compound & symmetry & theory & mean Bader atomic volume of thorium [Å³] & mean Bader atomic volume of cadmium [Å³] \\
\hline
Th6Cd23 & Fm-3m & r2SCAN & 29.3 & 22.3 \\